an O vacancy near the interface of SiO2 on relaxed Si0.75Ge0.25(001), 0.0 Å into the amorphous SiO2 from interface 1, at a site bonded to 2 Si by HISS (remark: one site in one model; shallow levels aren't counted) -> stable charge state for EF from EV to EC in Si0.75Ge0.25 0.00 e
Sb on Si's site near the interface of pseudomorphic Si0.75Ge0.25 on Si(001), 2.1 Å into the Si0.75Ge0.25 from interface 1, at a site bonded to 4 Si by TASK (remark: one site in one model; shallow levels aren't counted) -> stable charge state for EF from EV to EC in Si0.75Ge0.25 1 e
regular Si atom (as a self-trapping site) near the interface of HfO2/SiO2 on Si0.75Ge0.25(001) strained to Si, 2.4 Å into the amorphous SiO2 from interface 1, the upper (001) face of Si0.75Ge0.25 against SiO2, at a site bonded to 4 O by HISS (remark: one site in one model; shallow levels aren't counted) -> stable charge state for EF from EV to EC in Si0.75Ge0.25 0.00 e